{"formula": "reaction RuO(chd)* → Ru(chd)* + O* on Ru(10-15)", "case": "chd: 1,3-cyclohexadiene", "xc": "rev-vdW-DF2", "ruthenium-oxygen distance in the activated complex (bond being broken) [Å]": 2.38, "absolute value of the transition-state imaginary frequency, frozen slab [1/cm]": 173, "net Bader charge of the adsorbate at the transition state [e]": -0.94, "zero-point vibrational energy correction to the forward reaction barrier [eV]": 0.01}